KMnCrF₆ (space group P3̄1c); HSE06 hybrid DFT; computed bandgap 5.10 eV
ScZrNS (space group R3m); r2SCAN meta-GGA; scandium electric field gradient (V_zz) 0.65 ×10²¹ V/m²; quadrupole asymmetry parameter for scandium 0.00; magnitude of the Sc quadrupole coupling constant 3.45 MHz; highest Sc NQR frequency 0.739 MHz; zirconium electric field gradient (V_zz) 1.10 ×10²¹ V/m²; quadrupole asymmetry parameter for zirconium 0.00
BaZn2Al2 (space group I4/mmm); r2SCAN meta-GGA; Fermi-level DOS projected onto Ba 5d orbitals (per eV per Ba atom) 0.74; Fermi-level DOS projected onto Zn 3d orbitals (per eV per Zn atom) 0.012; Fermi-level DOS projected onto Al 3p orbitals (per eV per Al atom) 0.56
Cs₂CaSnBr₆ (space group Fm3̄m); r2SCAN+rVV10; cesium electric field gradient (V_zz) 0.00 ×10²¹ V/m²; calcium electric field gradient (V_zz) 0.00 ×10²¹ V/m²; tin electric field gradient (V_zz) 0.00 ×10²¹ V/m²; bromine electric field gradient (V_zz) 13.9 ×10²¹ V/m²; quadrupole asymmetry parameter for bromine 0.00; magnitude of the Br quadrupole coupling constant 104 MHz
NiAl₅ (space group P4/mmm); r2SCAN meta-GGA; ratio of absorption cross-section to particle volume for a small sphere suspended in water at wavelengths of 400 to 700 nm 5.5 μm²/μm³; ratio of absorption cross-section to particle volume for a small sphere suspended in water at wavelengths of 700 to 1350 nm 1.7 μm²/μm³
Ba₄GaSb (space group Pnma); r2SCAN meta-GGA; average QTAIM charge of Ba 1.04 e; average QTAIM charge of Ga -2.22 e; average QTAIM charge of Sb -1.95 e
AgSe₂Cl (space group P2₁/c); r2SCAN meta-GGA; r2SCAN band gap without spin-orbit coupling 1.65 eV
Zr2ZnAl (space group Cmmm); r2SCAN meta-GGA; average volume of zirconium atoms by Bader partitioning 17.3 Å3; average volume of zinc atoms by Bader partitioning 19.8 Å3; average volume of aluminum atoms by Bader partitioning 20.8 Å3
V₄GeC₂S (space group P6̄m2); r2SCAN meta-GGA; E_form -0.69 eV atom⁻¹
BaLa2WO7 (space group P21/c); r2SCAN shifted to the HSE06 gap; refractive index for 589 nm light polarised parallel to the b-axis 2.16; RI at 589 nm (vibration direction 39° from a) 2.17; n at 589 nm along the indicatrix axis 24° from the crystallographic c axis 2.19
IrCuGa3 (space group C2/m); r2SCAN meta-GGA; average QTAIM charge of Ir -1.20 e; average QTAIM charge of Cu -0.23 e; average QTAIM charge of Ga 0.48 e
PdAg₂Zn₆ (space group P6̄2m); r2SCAN meta-GGA; ε_2^inter(3 eV) 13; ε_2^inter(5 eV) 3.5
Y₈IrAg₂ (space group C2/m); r2SCAN meta-GGA; modulus of rigidity 24.0 GPa; elastic modulus (E) 63.3 GPa; Poisson ratio 0.32; ρ 6.22 g/cm³; inverse volume compressibility 57.6 GPa; universal elastic anisotropy (A_U) 0.79
TiNb₁₂Al₃ (space group Pmmm); r2SCAN meta-GGA; E_form -0.18 eV atom⁻¹
AsSe (space group P2₁2₁2₁); r2SCAN+rVV10; As–As nearest-neighbor distance 2.44 Å; minimum As–Se interatomic distance 2.45 Å
C16H12CdN6O4 (space group C2/c); r2SCAN+rVV10 shifted to the HSE06 gap; refractive index for 589 nm light polarised parallel to the b-axis 1.74; RI at 589 nm (vibration direction 34° from a) 1.86; n at 589 nm along the indicatrix axis 47° from the crystallographic c axis 2.15